DFT results

Calculations on V_O near the SiO2/Si(001) interface (depth 0.2 Å in Si (interface 2), site coordinated by 2 Si) with HSE06 hybrid DFT (remark: one site in one model; this method missed its lab check) yield an isotropic hyperfine coupling constant A_iso of the 29Si nucleus with the most spin density, charge state +1 of -383.3 MHz.